Simulation summary

compound, symmetry, method, G_VRH [GPa], VRH Young's modulus [GPa], Hill-averaged Poisson ratio, polycrystalline longitudinal elastic wave velocity v_l [km/s], polycrystalline shear wave velocity [km/s], θ_D from the mean sound velocity [K]
Sc3Te2S2, C2/m, MACE-MPA-0 (machine-learned potential), 33.08, 81.34, 0.230, 4.585, 2.716, 310.4